HSE predicts that tetragonal IrMoTa2 [P4/mmm, tetragonal] (on the lattice of Ta2MoCo) has a density of states within about 0.2 eV of the Fermi level of 0.472 states/eV per atom and a mean Fermi velocity of 5.583 10⁵ m/s.
r²SCAN predicts that tetragonal MnPdLaGe2 [I-4m2, tetragonal] (-1% biaxial strain in the (110) plane) has a density of states within about 0.2 eV of the Fermi level of 0.315 states/eV per atom, a spin polarisation near the Fermi level of 13.32 %, a largest spin moment on one atom of 3.957 μB, an energy relative to the unstrained cell of 2.028 meV/atom and a mean in-plane stress, positive in tension of -1.707 GPa.
HISS+SOC predicts that tetragonal CuAgZn [I4mm, tetragonal] has a density of states within about 0.2 eV of the Fermi level of 0.236 states/eV per atom and a mean Fermi velocity of 13.02 10⁵ m/s.
WC predicts that D022 Ni3V [I4/mmm, tetragonal] (+1.6% uniaxial strain along [001]) has a density of states within about 0.2 eV of the Fermi level of 0.689 states/eV per atom and a mean Fermi velocity of 2.704 10⁵ m/s.
SCAN+rVV10 predicts that trigonal AuIr2Mg6 [P-3m1, trigonal] has a density of states within about 0.2 eV of the Fermi level of 0.379 states/eV per atom.
r²SCAN gives monoclinic Cu5Ir2 [C2/m, monoclinic] a density of states within about 0.2 eV of the Fermi level of 0.834 states/eV per atom.
r2SCAN+SOC predicts that trigonal GaInTe [P3m1, trigonal] (+1% uniaxial strain along [0001]) has a density of states within about 0.2 eV of the Fermi level of 0.310 states/eV per atom, a mean Fermi velocity of 8.354 10⁵ m/s, an energy relative to the unstrained cell of 0.316 meV/atom and a uniaxial stress, positive in tension of 0.304 GPa.
GGA-PBEsol gives tetragonal Co2IrSi3 [P4/mmm, tetragonal] a density of states within about 0.2 eV of the Fermi level of 0.666 states/eV per atom.
r2SCAN+D3(BJ) predicts that hexagonal Sn2Al3RhTi3 [P-62m, hexagonal] has a density of states within about 0.2 eV of the Fermi level of 0.999 states/eV per atom.
r2SCAN+D3(BJ) gives cubic ZnLa2Si [Fm-3m, cubic] a density of states within about 0.2 eV of the Fermi level of 0.578 states/eV per atom and a mean Fermi velocity of 4.211 10⁵ m/s.
r2SCAN-L predicts that trigonal AlIn2NSb2 [P3m1, trigonal] (at 2 GPa) has a density of states within about 0.2 eV of the Fermi level of 0.174 states/eV per atom.
SCAN+rVV10 predicts that orthorhombic AlNiHf2 [Pmm2, orthorhombic] has a density of states within about 0.2 eV of the Fermi level of 0.801 states/eV per atom and a mean Fermi velocity of 2.510 10⁵ m/s.
BEEF-vdW gives 1T-MoTe2 [P-3m1, trigonal] (on the lattice of VTe2) (remark: doubtful: it relaxed to a cell whose proportions differ from the given one's by over 8%) a density of states within about 0.2 eV of the Fermi level of 0.561 states/eV per atom and a mean Fermi velocity of 2.468 10⁵ m/s.
WC gives orthorhombic Mo3V2Ta [Cmmm, orthorhombic] a density of states within about 0.2 eV of the Fermi level of 0.664 states/eV per atom.
r²SCAN gives tetragonal SnAgY2 [P4/mmm, tetragonal] a density of states within about 0.2 eV of the Fermi level of 0.883 states/eV per atom, a mean Fermi velocity of 2.966 10⁵ m/s, a Drude plasma energy (mean over directions) of 3.469 eV, a Drude plasma energy (in the basal plane) of 3.594 eV, a Drude plasma energy (along c) of 3.205 eV and a resistivity times mean free path, ρλ (mean over directions) of 14.30 10⁻¹⁶ Ω m².
mBEEF predicts that orthorhombic Ti2ZrWN4 [Pmm2, orthorhombic] has a density of states within about 0.2 eV of the Fermi level of 0.468 states/eV per atom.
TM gives PdAu2AgIn [P3m1] (on the lattice of CoAu2AgIn) a density of states within about 0.2 eV of the Fermi level of 0.337 states/eV per atom.
HSE predicts that rhombohedral AuLuF6 [R-3, rhombohedral] has a density of states within about 0.2 eV of the Fermi level of 0.743 states/eV per atom.
optB86b-vdW gives orthorhombic GaAg2SrGe [Imm2, orthorhombic] a density of states within about 0.2 eV of the Fermi level of 0.385 states/eV per atom.
GGA-PBEsol gives tetragonal Pb5C4Ge [I-4, tetragonal] a density of states within about 0.2 eV of the Fermi level of 0.040 states/eV per atom, a shear modulus (Hill average) of 46.07 GPa, a Young's modulus (Hill average) of 115.5 GPa, an elastic constant C11 of 128.8 GPa, an elastic constant C12 of 46.73 GPa and an elastic constant C13 of 57.63 GPa.
GAM gives orthorhombic AlNi4Y [Cmmm, orthorhombic] a density of states within about 0.2 eV of the Fermi level of 0.581 states/eV per atom.
r2SCAN+SOC gives Hf2AuC [R3m] a density of states within about 0.2 eV of the Fermi level of 0.865 states/eV per atom and a mean Fermi velocity of 2.771 10⁵ m/s.
AM05 predicts that tetragonal La2AsSe [P4/mmm, tetragonal] has a density of states within about 0.2 eV of the Fermi level of 0.423 states/eV per atom and a mean Fermi velocity of 6.143 10⁵ m/s.
r2SCAN+SOC predicts that rhombohedral Ga3RuCaLi [R3m, rhombohedral] (-1.5% biaxial strain in the (0001) plane) has a density of states within about 0.2 eV of the Fermi level of 0.561 states/eV per atom, an energy relative to the unstrained cell of 3.758 meV/atom and a mean in-plane stress, positive in tension of -2.346 GPa.
LDA predicts that trigonal Zr3SeTe5 [P3m1, trigonal] (-1.6% biaxial strain in the (0001) plane) has a density of states within about 0.2 eV of the Fermi level of 0.313 states/eV per atom.
v2-sregTM gives CoSi [Pnma] a density of states within about 0.2 eV of the Fermi level of 0.510 states/eV per atom.
LDA predicts that Zr2GaN [R-3m] has a density of states within about 0.2 eV of the Fermi level of 0.375 states/eV per atom, a mean Fermi velocity of 4.561 10⁵ m/s, a shear modulus (Hill average) of 85.36 GPa, a Young's modulus (Hill average) of 218.2 GPa, an elastic constant C11 of 295.3 GPa and an elastic constant C12 of 85.80 GPa.
GGA-PBEsol gives cubic Fe2SrBaN6 [Fm-3m, cubic] a density of states within about 0.2 eV of the Fermi level of 0.961 states/eV per atom, a spin polarisation near the Fermi level of 31.12 %, an elastic constant C11 of 141.5 GPa, an elastic constant C12 of 145.3 GPa, an elastic constant C44 of 50.05 GPa and a largest spin moment on one atom of 1.629 μB.
HISS predicts that tetragonal AuPd3 [I4/mmm, tetragonal] (at 4 GPa) (remark: doubtful: it relaxed to a cell whose proportions differ from the given one's by over 8%) has a density of states within about 0.2 eV of the Fermi level of 0.654 states/eV per atom and a mean Fermi velocity of 5.330 10⁵ m/s.
GGA-PBEsol gives cubic AlCuAgIr [F-43m, cubic] a density of states within about 0.2 eV of the Fermi level of 0.355 states/eV per atom, a mean Fermi velocity of 7.439 10⁵ m/s, a shear modulus (Hill average) of 34.06 GPa, a Young's modulus (Hill average) of 96.33 GPa, an elastic constant C11 of 189.1 GPa and an elastic constant C12 of 186.2 GPa.
LDA predicts that tetragonal Al5Ir4Ti [P4/mmm, tetragonal] has a density of states within about 0.2 eV of the Fermi level of 0.294 states/eV per atom.
HSE gives trigonal AlMoGe [P3_212, trigonal] a density of states within about 0.2 eV of the Fermi level of 0.472 states/eV per atom.